First-principles data

Crystal, Symmetry, Method, Shear elastic modulus [GPa], Young's modulus [GPa]
LuMoO₄, C2/c, DFT (r2SCAN), 77, 202
Mg₂Ge₃O₈, P4₃32, DFT (r2SCAN), 63, 167
BaGaBi₂, I4/mmm, DFT (r2SCAN), 10, 27
Dy₃CuO, Cmcm, DFT (r2SCAN), 43, 111